First-principles data

compound; symmetry; theory; percent change in lattice parameter a per 1% change in volume; percentage b-axis strain at 1% volumetric strain; percent change in lattice parameter c per 1% change in volume
Zn3(AsO4)2·8H2O; C2/m; r²SCAN+rVV10; 0.26; 0.60; 0.17
Sr2Ru3O8; C2/m, #12; r2SCAN; 0.53; 0.24; 0.22